Simulation summary

Compound  Symmetry  Case  Functional  Remark  Result
quartz (silica)  P3221, No. 154  fluorine–fluorine defect pair (FO–FO), charge -1, spin 1/2, about C1 symmetry, nucleus: F with 1 Si at 1.65 Å, part of the defect, 1.65 Å from the atom with the most spin  HSE  this charge is never the stable one  spin density integrated over the atom's Voronoi cell 0.032 electrons; atomic p spin population ρp (PAW sphere) 0.012 electrons
diamond cubic silicon  -  substitutional gold atom (AuSi), charge +1, spin 1, about Cs symmetry, nucleus: Si with 3 Si at 2.34 to 2.35 Å and 1 Au at 2.44 Å, 2.44 Å from the atom with the most spin  PBEsol on HSE06 geometries  the ground state is unsure  spin density integrated over the atom's Voronoi cell 0.217 electrons
monoclinic hafnium oxide  P21/c, No. 14  nitrogen–nitrogen defect pair (N_i–N_i), charge +1, spin 1/2, about C1 symmetry, nucleus: Hf with 7 O at 2.08 to 2.30 Å and 1 N at 2.39 Å, 3.27 Å from the atom with the most spin  DD-PBE0 on HSE06 geometries  this charge is never the stable one  spin density integrated over the atom's Voronoi cell 0.018 electrons
beta-silicon nitride  -  interstitial platinum (Pt_i), charge -1, spin 1/2, about C3h symmetry, nucleus: Si with 4 N at 1.76 to 1.78 Å, 2.58 Å from the atom with the most spin, mean of 3 alike  DD-PBE0 on HSE06 geometries  this charge is never the stable one  spin density integrated over the atom's Voronoi cell 0.032 electrons
4H-silicon carbide  P63mc, No. 186  fluorine–fluorine defect pair (F_i–F_i), 4H polytype, charge -1, spin 1/2, about Cs symmetry, nucleus: C with 3 Si at 1.81 to 1.86 Å, with the most spin  r2SCAN on HSE06 geometries  this charge is never the stable one  spin density integrated over the atom's Voronoi cell 0.712 electrons